r2SCAN meta-GGA gives Ta3C2O (space group C2/m, monoclinic) a cell volume per atom of 11 A^3/atom.
r2SCAN+U predicts that Sr5Cr5O14 (space group Cm, monoclinic) has an elastic shear modulus of 69 GPa and a Young modulus of 174 GPa.
r2SCAN meta-GGA predicts that Ag4TeSe2 (space group C2/m, monoclinic) has an E_f of -0.1 eV atom⁻¹.
Boltzmann equation in PET-MAD, on a structure that the potential relaxed and DFT didn't gives kesterite Ag2ZnSiSe4 (temperature: 300, grain: 20) a directionally averaged lattice contribution to the thermal conductivity at room temperature (MLFF + BTE) of 0.53 W/m-K, a BTE-calculated κ_latt in the direction of easiest heat flow at room temperature (ML interatomic potential) of 0.58 W/m-K, a smallest eigenvalue of κ_lat (ML potential, phonon BTE, T = 300 K) of 0.44 W/m-K, a highest-to-lowest directional ratio of lattice thermal conductivity κ_l at room temperature obtained by solving the BTE with a machine learning potential (MLP) of 1.33, a Tr(κ_L)/3 of the isotope-pure crystal at room temperature from the phonon Boltzmann equation with an ML interatomic potential of 0.54 W/m-K and an average phonon broadening relative to mode frequency at room temperature from the BTE with a machine-learning force field of 5.88 %.